Hf$_{2}$CuGa$_{3}$ in R$\bar{3}$m, rhombohedral was studied in r2SCAN meta-GGA, where its electrons per atom (filled shells, Hf 5d) equals 3.1, its band centre from the Fermi level (filled shells, Hf 5d) equals -1.92 eV, its electrons per atom (filled shells, Cu 3d) equals 9.6, its band centre from the Fermi level (filled shells, Cu 3d) equals -3.54 eV, its electrons per atom (filled shells, Ga 4s) equals 1.0 and its band centre from the Fermi level (filled shells, Ga 4s) equals -7.30 eV.
Within r2SCAN meta-GGA, NbWMo3 in C2/m is found to have a plasma frequency of 6.85 eV, a rms Fermi velocity of 7.93 ×10⁵ m/s, a resistivity times mean free path of 8.98 ×10⁻¹⁶ Ω m², a lowest plasma frequency of 6.46 eV, a highest plasma frequency of 7.06 eV and a resistivity times mean free path along best axis of 8.56 ×10⁻¹⁶ Ω m².
Y$_{2}$Fe$_{3}$Ir in P6$_{3}$/mmc, hexagonal was studied in r2SCAN meta-GGA, where its interband ε2 (3 eV) equals 15 and its interband ε2 (5 eV) equals 6.4.
Within HSE06 hybrid DFT, La$_{2}$CuS$_{4}$ in P2$_{1}$/c, monoclinic is found to have a calculated band gap of 2.49 eV.